Computed values

compound & space group & functional & result \\
\hline
VCr$_2$ & Fd$\bar{3}$m, cubic & revTPSS & volume 12.1 Å³/atom \\
BaInSnH & P3m1 & DFT (r2SCAN) & hole mass (harmonic mean over directions) 0.076 m_e \\